First-principles data

Task: estimate the HSE06 result for Mg on Ga's site next to a vacancy of P in zinc-blende GaP (F-43m) (charge -1, spin 1/2, about Cs symmetry, nucleus: P with 4 Ga at 2.36 to 2.41 Å, 2.41 Å from the atom with the most spin) (remark: the isotropic part lacks core polarization).
Answer: A_iso(³¹P) 59.2 MHz and ³¹P anisotropic hyperfine coupling constant b (A∥ = a + 2b) 7.42 MHz

Task: estimate the r2SCAN on HSE06 geometries result for the V_In–H_i pair in ZB indium phosphide (charge -1, spin 1/2, about Cs symmetry, nucleus: P with 4 In at 2.56 to 2.57 Å, 4.05 Å from the atom with the most spin) (remark: the isotropic part lacks core polarization).
Answer: A_iso(³¹P) 35.4 MHz and ³¹P anisotropic hyperfine coupling constant b (A∥ = a + 2b) 15.7 MHz